Simulation summary

## a-HfO2 (F coverage: 6.7 nm⁻²), reaction Hf(MeCp)2Me(OMe) → Hf(MeCp)2(OMe)* + Me* (Hf(MeCp)2Me(OMe) = methoxo(methyl)bis(methylcyclopentadienyl)hafnium), in-plane cell area 1.19 nm²
r²SCAN+rVV10 results
remark: not checked against measurements; one patch of a glass that a learned potential made; the slab has a lower form
reaction energy (from the separated reactants to the adsorbed products, with the surface annealed): -1.48 eV

## Ru (0001), bare, reaction HfCl4 → HfCl3* + Cl* at a full inhibitor layer of butyltrihydroxysilane (bound by Si(nBu)(OH)3 → SiC4H11O3* + ½ H2; 5.1 per nm²), less one molecule per cell,, in-plane cell area 1.57 nm²
r²SCAN+rVV10 results
remark: not checked against measurements; the reference layer relaxed to a lower form
reaction energy (from the separated reactants to the adsorbed products): -1.61 eV

## bare TiN(100), reaction C4H10O3P* + H2O → BuPO3H2 + OH* at a full inhibitor layer of butylphosphonic acid (bound by BuPO3H2 → PC4H10O3* + ½ H2; 5.6 per nm²), 1.78 nm² cell
optB88-vdW//r²SCAN+rVV10 results
remark: r2SCAN+rVV10 missed its lab check on layers' densities and losses
reaction energy (from the separated reactants to the adsorbed products): 1.18 eV
reaction energy (from the separated reactants to the separated products): 2.20 eV
desorption energy of the gaseous product: 1.03 eV

## amorphous SiO2 with 4.1 OH per nm², reaction O-[C3H9Si]* + Ta(NtBu)(NMe2)3 → O-Ta(NtBu)(NMe2)2* + [C3H9Si]NMe2 (Ta(NtBu)(NMe2)3 = (tert-butylimido)tris(dimethylamido)tantalum) at a full inhibitor layer of (dimethylamino)trimethylsilane (bound by SiMe3(NMe2) + H* → SiC3H9* + C2H7N; 2.8 per nm²), 1.45 nm² cell
r²SCAN+rVV10 results
remark: not checked against measurements; one patch of a glass that a learned potential made; the slab has a lower form
reaction energy (from the separated reactants to the adsorbed products): 0.50 eV
reaction energy (from the separated reactants to the separated products): -0.11 eV

## tungsten (110) surface with an ordered (2×1) oxygen adlayer in three-fold hollows at half-monolayer coverage, reaction Mo(CO)6 → Mo(CO)5* + CO*, in-plane cell area 1.13 nm²
rev-vdW-DF2//r²SCAN+rVV10 results
remark: not checked against measurements
reaction energy (from the separated reactants to the adsorbed products, with the surface annealed): -1.00 eV

## bare cubic TaN(100), distorted, reaction HfCp(NMe2)3 → Hf(C5H5)(NMe2)2* + NMe2* (HfCp(NMe2)3 = (cyclopentadienyl)tris(dimethylamido)hafnium), in-plane cell area 1.54 nm²
rev-vdW-DF2//r²SCAN+rVV10 results
remark: not checked against measurements; a structure isn't fully relaxed; its electronic state is in doubt; the ideal slab's distortion is peculiar to this cell
reaction energy (from the separated reactants to the adsorbed products): -3.33 eV

## a-MoO3 surface (4.1 OH nm⁻²) representing the native oxide of molybdenum, reaction O-H* + MoCl5 → O-MoCl4* + HCl at a full inhibitor layer of bis(dimethylamino)dimethylsilane (bound by SiMe2(NMe2)2 + H* → SiC4H12N* + C2H7N; 2.0 per nm²), less one molecule per cell,, in-plane cell area 1.46 nm²
HSE06-D3(BJ)//r²SCAN+rVV10 results
remark: not checked against measurements; one patch of a glass that a learned potential made; the reference layer relaxed to a lower form
reaction energy (from the separated reactants to the adsorbed products): -1.50 eV
reaction energy (from the separated reactants to the separated products): -1.12 eV

## bare Cu(110), reaction MoO2Cl2 → MoO2Cl* + Cl* at a full inhibitor layer of aniline (bound by aniline → C6H6N* + ½ H2; 3.7 per nm²), less one molecule per cell,, 1.08 nm² cell
rev-vdW-DF2//r²SCAN+rVV10 results
remark: not checked against measurements
reaction energy (from the separated reactants to the adsorbed products): -2.35 eV

## Pt (111), bare, reaction Ru(acac)2(CO)2 → C12H13O6Ru* + H* (by C-H scission; Ru(acac)2(CO)2 = bis(acetylacetonato)dicarbonylruthenium), in-plane cell area 1.67 nm²
optB88-vdW//r²SCAN+rVV10 results
remark: not checked against measurements; its electronic state is in doubt
reaction energy (from the separated reactants to the adsorbed products): -2.38 eV

## Mo (110), bare, reaction [C6H12BO2]* + MoO2Cl2 → Cl* + [C6H12BO2]MoO2Cl* at a full inhibitor layer of pinacolborane (bound by HBpin → BC6H12O2* + ½ H2; 2.6 per nm²), in-plane cell area 1.54 nm²
r²SCAN+rVV10 results
remark: not checked against measurements
reaction energy (from the separated reactants to the adsorbed products): -4.12 eV

## Rh (111), bare, reaction Ru(EtCp)2 → Ru(EtCp)* + EtCp* (Ru(EtCp)2 = bis(ethylcyclopentadienyl)ruthenium), in-plane cell area 0.99 nm²
optB88-vdW//r²SCAN+rVV10 results
remark: not checked against measurements; its electronic state is in doubt; r2SCAN+rVV10's magnetism here may be an artefact
reaction energy (from the separated reactants to the adsorbed products, with the surface annealed): -3.01 eV

## wurtzite CoO(0001) with 5.7 bridging OH per nm² (a model of native cobalt oxide), reaction O-[C6H11]* + Hf(NMe2)4 → O-Hf(NMe2)3* + [C6H11]NMe2* (Hf(NMe2)4 = tetrakis(dimethylamido)hafnium) at a full inhibitor layer of 3-hexyne (bound by hexyne + H* → C6H11*; 2.8 per nm²), less one molecule per cell,, in-plane cell area 1.40 nm²
r²SCAN+rVV10 results
remark: not checked against measurements
reaction energy (from the separated reactants to the adsorbed products): -0.79 eV

## OH-terminated amorphous Al2O3 (7.2 OH nm⁻²), reaction [C6H5O3P]H* + MoCl5 → [C6H5O3P]MoCl4* + HCl at a full inhibitor layer of phenylphosphonic acid (bound by PhPO3H2 + OH* → PC6H6O3* + H2O; 3.6 per nm²), in-plane cell area 1.11 nm²
r²SCAN+rVV10 results
remark: not checked against measurements; a chelated product may be lower; one patch of a glass that a learned potential made; the slab has a lower form
reaction energy (from the separated reactants to the separated products): 0.46 eV

## 2×1-reconstructed Si(100) with both atoms of each dimer terminated by one H apiece, reaction Si-H* + MoO2(acac)2 → Si-(MoO2(acac)2·H)* (MoO2(acac)2 = bis(acetylacetonato)dioxomolybdenum), in-plane cell area 2.36 nm²
HSE06-D3(BJ)//r²SCAN+rVV10 results
remark: not checked against measurements; the path was followed in a higher electronic state
reaction energy (from the separated reactants to the adsorbed products): -2.10 eV